Calculations on NaP2Pd4 in R-3m, rhombohedral with r²SCAN+rVV10 yield a cell volume per atom of 16.4 Å^3/atom.
With r²SCAN, we obtain for P2SiTl2 in Ibam, orthorhombic a net magnetization of 0.00 Bohr magnetons per atom.
Calculations on NaCo2Ge2 in I4/mmm with r²SCAN yield a formation enthalpy of -0.06 eV atom⁻¹.
Calculations on NH3Br in R3m with r²SCAN+D4 yield a cell volume per atom of 12.6 Å^3/atom.
Calculations on thallium tetrafluoroaluminate in P4/mmm, tetragonal with r²SCAN+rVV10 yield a D_calc of 6.19 g/cc and a cohesive energy (E_coh) of 4.89 eV atom⁻¹. In experiments on it, the density is 6.09 g/cm³ (tetragonal).
With HSE06, we obtain for Lu2MgS4 in Fd-3m a computed minimum vertical gap between the valence and conduction bands of 2.88 eV.
With r²SCAN, we obtain for Ni2Sc in Fd-3m, cubic a net magnetization of 0.00 Bohr magnetons per atom.
Calculations on Ni2SnZr2 in P42/mnm, tetragonal with r²SCAN yield a computed band gap Eg of 0.00 eV.